Computed values

GGA-PBEsol gives Se substituting for Zn in ZnV2O4 in I41/amd (1 in 4) (remark: not the ground state) a ΔE_sub of 3.45 eV.

OFR2 predicts that a Ge-on-C substitution (site 3 of 3) in Ta6C3N in R3 (1 in 12) (remark: doubtful: it includes the strain energy of another functional's geometry) has a ΔE_sub of 4.30 eV.

HSE06 hybrid DFT gives a Ga-on-Ta substitution in Ta2Co in I4/mcm (1 in 16) a ΔE_sub of 0.35 eV.

AM05 gives a S-on-As substitution in zinc-blende indium(III) arsenide (1 in 16) (remark: doubtful: it includes the strain energy of another functional's geometry) a ΔE_sub of -0.24 eV.

GGA-PBEsol predicts that Ti substituting for In (4-fold site) in Ba2In2O5 in Ima2 (1 in 8) has a ΔE_sub of -4.40 eV.

vdW-DF2 predicts that Si substituting for Sn in SrSnO3 in R-3c (1 in 8) has a ΔE_sub of -1.76 eV.

MACE-MPA-0 (machine-learned potential) gives a Pb-on-Al substitution in AgAlGeO4 in I-4 (1 in 5) a ΔE_sub of 5.88 eV.

r²SCAN+rVV10 predicts that a Cd-on-Ag substitution in BaScAgS2Se in Cmcm (1 in 6) (remark: doubtful) has a ΔE_sub of 0.43 eV.

r2SCAN meta-GGA predicts that an In-on-Si substitution (5-fold site) in Ca2Zn4GeSi3 in C222 (1 in 9) has a ΔE_sub of 0.47 eV.

PET-OMat-S (machine-learned potential) predicts that an As-on-Sn substitution in Ca6Sn2NF in I4/mmm (1 in 6) has a ΔE_sub of -0.08 eV.

rVV10 predicts that a Ga-on-Al substitution (site 2 of 3) in CoAl5 in P-3m1 (1 in 20) has a ΔE_sub of 0.39 eV.

r2SCAN meta-GGA gives a Sb-on-Ti substitution in TiSnS2Se2 in Imm2 (1 in 6) a ΔE_sub of 3.34 eV.